Simulation summary

compound, symmetry, case, method, result
CaGe3S4, "Pm, #6", -, DFT (LDA), calculated direct band gap 0.427 eV
Sc4Se3STe2, "C2, #5", +2% equibiaxial strain in (010), HSE03+SOC, calculated direct band gap 1.557 eV; ΔE vs. the undeformed cell 7.860 meV atom⁻¹; average in-plane stress (σxx + σyy)/2 (tensile > 0) 2.308 GPa
ZnCN2, "I-42d, #122", -, DFT-HSE06, calculated direct band gap 5.274 eV
Al4SiGe3P4, "Cm, #8", +2% equibiaxial strain in (001), DD-r2SCANH, calculated direct band gap 1.192 eV
SrZrF6, "Cmme, #67", -, DFT-r2SCAN, calculated direct band gap 7.186 eV
LiNO3, "R32, #155", -, vdW-DF-cx, calculated direct band gap 3.267 eV
In4Al3N7, R3m, -, DFT-HSE06, calculated direct band gap 1.498 eV
Ga4PAs2Sb, "P-4m2, #115", -, WC, calculated direct band gap 0.269 eV